The (010) facet of monoclinic Hf$_2$NiGe$_2$ (#12) (7.8 Å film) was studied in PBEsol, where its γ$_{surf}$ equals 2.27 J/m^2.
The (001) facet of orthorhombic V$_2$Pd$_3$ (#63) (8.7 Å film) was studied in PBEsol, where its work function Φ equals 4.83 eV.
Mg4In4Ga (Cm) was studied in LDA (remark: doubtful: it includes the strain energy of another functional's geometry), where its E$_f$ equals -0.09 eV/atom.
Within PBEsol, carbon at the nitrogen position in tetragonal RaHN (#107) (1 in 8) (remark: doubtful: the cell isn't fully relaxed) is found to have a net spin magnetization integrated over the cell of 1 μ_B and a highest spin magnetic moment among all atomic sites of 0.327 μ_B.
The (001) surface of Mo2Pd3 (I4/mmm) (9.9 Å film) was studied in LDA, where its work function Φ equals 4.51 eV.
Within HSE06, the (010) facet of orthorhombic LaBi$_2$Sb$_2$ (#63) (13.7 Å film) is found to have a calculated band-gap energy of 0.00 eV.
Within r2SCAN, the (10$\bar{1}$0) facet of trigonal Pd$_2$Te$_3$ (#164) (10.6 Å film) is found to have an average nearest-neighbor distance of 2.693 angstrom, a slab thickness d between the centres of the outermost atoms of 9.525 angstrom and a minimum nearest-neighbour distance of 2.662 angstrom.
Within PBEsol, neutral interstitial tantalum in cubic Cs$_2$TaBr$_6$ (#225) (36-atom cell) is found to have a DOS near E$_F$ (about ±0.4 eV) of 0.638 states/eV per atom.
The (100) facet of tetragonal MgZn$_2$Al$_2$ (#139) (11.6 Å film) was studied in PET-MAD-S 1.6 (machine-learned potential), where its γ$_{surf}$ equals 1.12 J/m^2.
A neutral magnesium-site vacancy in orthorhombic SrMg$_2$Pd (#63) (32-atom cell, from the pure elements) was studied in r2SCAN, where its formation enthalpy equals 1.20 eV.
Within optB88-vdW, the (110) facet of B2 OsAl (12.7 Å film) is found to have a γ$_{surf}$ of 2.58 J/m^2.
Within PBEsol, lead at the magnesium position in tetragonal Mg$_2$Rh$_2$Al (#127) (1 in 12) is found to have a DOS near E$_F$ (about ±0.4 eV) of 0.316 states/eV per atom.
trigonal Ti$_2$TaMo$_3$ (#156) was studied in SevenNet-l3i5 (machine-learned potential), where its VRH shear modulus G equals 39.24 GPa, its Young's modulus E in the Hill approximation equals 110.2 GPa, its C$_{11}$ equals 246.3 GPa, its C$_{12}$ equals 173.5 GPa, its C$_{13}$ equals 156.7 GPa and its C$_{33}$ equals 257.5 GPa.
Within WC, the (110) facet of monoclinic In$_2$Ti$_2$O$_7$ (#12) (15.6 Å film) is found to have an electron affinity of 4.14 eV.
Neutral antisite chromium on the lithium sublattice in a sheet of LiCrBr$_4$ (36-atom cell) was studied in PBEsol, where its net spin magnetization integrated over the cell equals 23 μ_B and its highest spin magnetic moment among all atomic sites equals 3.285 μ_B.
The (100) facet of orthorhombic HfTi$_2$SiO$_8$ (#35) (9.6 Å film) was studied in GW (G0W0 from PBE), where its calculated band-gap energy equals 3.48 eV.
The (100) surface of HfTa2Ge2 (P4/mbm) (10.4 Å film) was studied in vdW-DF3-opt2, where its DOS near E$_F$ (about ±0.2 eV) equals 0.722 states/eV per atom.
Ir substituting for Co in FeCoNiAl (F-43m) (1 in 8) was studied in r2SCAN (remark: doubtful), where its substitution energy equals -0.30 eV.
Hafnium at the scandium position in cubic ScTiMn$_4$ (#216) (1 in 4) was studied in PBEsol, where its substitution energy equals -0.40 eV.
Within HSE06, trigonal In$_2$Ga$_4$P$_5$As (#156) is found to have a calculated largest gap near E$_F$ of 1.679 eV and a calculated occupied-unoccupied gap of 1.679 eV.
Within PBEsol, the (001) facet of tetragonal ScW (#129) (15.0 Å film) is found to have a work function Φ of 3.07 eV.
The (010) facet of monoclinic Sr$_2$HfPbO$_6$ (#14) (5.9 Å film) was studied in HISS (remark: doubtful: it includes the strain energy of another functional's geometry), where its γ$_{surf}$ equals 1.10 J/m^2.
cubic Mg$_3$ZnSe$_4$ (#215) was studied in HSE06, where its a equals 5.892 angstrom.
monoclinic Ir3SeSTe4 (Cm, no. 8) was studied in HSEsol (remark: doubtful: it includes the strain energy of another functional's geometry), where its excess enthalpy over a mechanical mixture of C2/m Ir$_3$Se$_2$Te$_4$ and C2/m Ir$_3$S$_2$Te$_4$ equals 0.879 meV atom⁻¹.